Computed values

With r2SCAN+rVV10, we obtain for Bi2MnSe4 (C2/m) an exchange splitting of the conduction band minimum of 0.00 eV.
Calculations on Cr2MnSe4 (Fd-3m) with r2SCAN+rVV10 yield an exchange splitting of the conduction band minimum of 0.44 eV.
Calculations on MnCoSe2 (I-42d) with r²SCAN yield an exchange splitting of the conduction band minimum of 0.74 eV.
Calculations on VBr3 (R-3) with r2SCAN+rVV10 yield an exchange splitting of the conduction band minimum of 0.00 eV.